First-principles data

Crystal	Symmetry	Theory	Volume [A^3/atom]
tetragonal F4 K1 Na1 Ni1	I4mm	PBEsol	13.8